Compound & Functional & Remark & Result \\
\hline
germanium-tellurium-selenium glass (27 at.% Ge, 17 at.% Te and 56 at.% Se) & r²SCAN+rVV10 & a learned potential made the glass; this method failed its lab check; its conductivities tend to be low & thermal conductivity (Allen-Feldman, 600 K) 0.138 W m⁻¹ K⁻¹ \\
germanium-silicon-tellurium glass (32 at.% Ge, 33 at.% Si and 35 at.% Te) & r²SCAN+rVV10 & a learned potential made the glass; this method failed its lab check; its conductivities tend to be low & thermal conductivity (Allen-Feldman, 600 K) 0.180 W m⁻¹ K⁻¹ \\
amorphous Sb34Ge5Se56S5 & r²SCAN+rVV10 & a learned potential made the glass; this method failed its lab check; its conductivities tend to be low & thermal conductivity (Allen-Feldman, 100 K) 0.149 W m⁻¹ K⁻¹; thermal conductivity (Allen-Feldman, 150 K) 0.159 W m⁻¹ K⁻¹; thermal conductivity (Allen-Feldman, 200 K) 0.163 W m⁻¹ K⁻¹; thermal conductivity (Allen-Feldman, 250 K) 0.165 W m⁻¹ K⁻¹; thermal conductivity (Allen-Feldman, 400 K) 0.168 W m⁻¹ K⁻¹; thermal conductivity (Allen-Feldman, 500 K) 0.168 W m⁻¹ K⁻¹ \\
C:H glass (49 at.% H, 2.168 g/cc) & r²SCAN+rVV10 & a learned potential made the glass; the glass is under strong stress; this method failed its lab check; its conductivities tend to be low & thermal conductivity (Allen-Feldman, 100 K) 0.383 W m⁻¹ K⁻¹; thermal conductivity (Allen-Feldman, 150 K) 0.651 W m⁻¹ K⁻¹; thermal conductivity (Allen-Feldman, 200 K) 0.887 W m⁻¹ K⁻¹; thermal conductivity (Allen-Feldman, 250 K) 1.09 W m⁻¹ K⁻¹; thermal conductivity (Allen-Feldman, 400 K) 1.52 W m⁻¹ K⁻¹; thermal conductivity (Allen-Feldman, 500 K) 1.71 W m⁻¹ K⁻¹ \\
amorphous Nb71Bi29 oxide & r²SCAN+rVV10 & a learned potential made the glass; this method failed its lab check; its conductivities tend to be low & thermal conductivity (Allen-Feldman, 600 K) 0.754 W m⁻¹ K⁻¹ \\
amorphous Hf48Nb22La20Ti10 oxide & r²SCAN+rVV10 & a learned potential made the glass; this method failed its lab check; its conductivities tend to be low & thermal conductivity (Allen-Feldman, 100 K) 0.401 W m⁻¹ K⁻¹; thermal conductivity (Allen-Feldman, 150 K) 0.550 W m⁻¹ K⁻¹; thermal conductivity (Allen-Feldman, 200 K) 0.661 W m⁻¹ K⁻¹; thermal conductivity (Allen-Feldman, 250 K) 0.742 W m⁻¹ K⁻¹; thermal conductivity (Allen-Feldman, 400 K) 0.874 W m⁻¹ K⁻¹; thermal conductivity (Allen-Feldman, 500 K) 0.916 W m⁻¹ K⁻¹ \\
Si26.4La13O36.9N23.6 glass & r²SCAN+rVV10 & a learned potential made the glass; this method failed its lab check; its conductivities tend to be low & thermal conductivity (Allen-Feldman, 100 K) 0.337 W m⁻¹ K⁻¹; thermal conductivity (Allen-Feldman, 150 K) 0.475 W m⁻¹ K⁻¹; thermal conductivity (Allen-Feldman, 200 K) 0.577 W m⁻¹ K⁻¹; thermal conductivity (Allen-Feldman, 250 K) 0.652 W m⁻¹ K⁻¹; thermal conductivity (Allen-Feldman, 400 K) 0.784 W m⁻¹ K⁻¹; thermal conductivity (Allen-Feldman, 500 K) 0.831 W m⁻¹ K⁻¹ \\
amorphous Hf56Si27Al17 oxynitride with 6% N & r²SCAN+rVV10 & a learned potential made the glass; this method failed its lab check; its conductivities tend to be low & thermal conductivity (Allen-Feldman, 100 K) 0.347 W m⁻¹ K⁻¹; thermal conductivity (Allen-Feldman, 150 K) 0.485 W m⁻¹ K⁻¹; thermal conductivity (Allen-Feldman, 200 K) 0.592 W m⁻¹ K⁻¹; thermal conductivity (Allen-Feldman, 250 K) 0.672 W m⁻¹ K⁻¹; thermal conductivity (Allen-Feldman, 400 K) 0.811 W m⁻¹ K⁻¹; thermal conductivity (Allen-Feldman, 500 K) 0.857 W m⁻¹ K⁻¹ \\
Si26.7Li13.2O60.1 glass & r²SCAN+rVV10 & a learned potential made the glass; this method failed its lab check; its conductivities tend to be low & thermal conductivity (Allen-Feldman, 100 K) 0.479 W m⁻¹ K⁻¹; thermal conductivity (Allen-Feldman, 150 K) 0.684 W m⁻¹ K⁻¹; thermal conductivity (Allen-Feldman, 200 K) 0.830 W m⁻¹ K⁻¹; thermal conductivity (Allen-Feldman, 250 K) 0.935 W m⁻¹ K⁻¹; thermal conductivity (Allen-Feldman, 400 K) 1.12 W m⁻¹ K⁻¹; thermal conductivity (Allen-Feldman, 500 K) 1.19 W m⁻¹ K⁻¹ \\
Si22.1La13.5O64.4 glass & r²SCAN+rVV10 & a learned potential made the glass; this method failed its lab check; its conductivities tend to be low & thermal conductivity (Allen-Feldman, 600 K) 0.739 W m⁻¹ K⁻¹ \\
Hf12.1Al10.6La9.2Zr4.8O63.4 glass & r²SCAN+rVV10 & a learned potential made the glass; this method failed its lab check; its conductivities tend to be low & thermal conductivity (Allen-Feldman, 100 K) 0.378 W m⁻¹ K⁻¹; thermal conductivity (Allen-Feldman, 150 K) 0.526 W m⁻¹ K⁻¹; thermal conductivity (Allen-Feldman, 200 K) 0.638 W m⁻¹ K⁻¹; thermal conductivity (Allen-Feldman, 250 K) 0.719 W m⁻¹ K⁻¹; thermal conductivity (Allen-Feldman, 400 K) 0.851 W m⁻¹ K⁻¹; thermal conductivity (Allen-Feldman, 500 K) 0.893 W m⁻¹ K⁻¹ \\
Al23.6Hf18.5O29N29 glass & r²SCAN+rVV10 & a learned potential made the glass; this method failed its lab check; its conductivities tend to be low & thermal conductivity (Allen-Feldman, 600 K) 0.988 W m⁻¹ K⁻¹ \\